1. α-cristobalite SiO2(101) with 4.9 single silanols per nm², reaction O-H* + Si(NMe2)4 → O-Si(NMe2)3* + HNMe2 (first ligand exchange), 1.63 nm² cell: rev-vdW-DF2//r²SCAN+rVV10 (remark: r2SCAN+rVV10 missed its lab check on barriers) intrinsic activation energy (adsorbed state to transition state) 0.75 eV, transition-state energy relative to the separated reactants -0.15 eV, backward activation energy from the adsorbed product complex 1.32 eV, overall kinetic barrier (largest E_later − E_earlier over all pairs of states, counting desorption) 0.75 eV